formula	space group	case	theory	remark	defect formation energy ΔH_D,q (q = +1, E_F = E_V) [eV]	defect formation energy ΔH_D,q (q = 0, E_F = E_V) [eV]	defect formation energy ΔH_D,q (q = -1, E_F = E_V) [eV]
Ga2TeS4	I4/m	Cl on S's site, in the growth that favours it most	r²SCAN+rVV10 with HSE06 band edges	further charges may be stable	0.01	1.74	2.98
KBi2CuS4	Cmc21	Mg on Cu's site, in the growth that favours it most	r²SCAN with HSE06 band edges	-	-0.33	1.17	3.23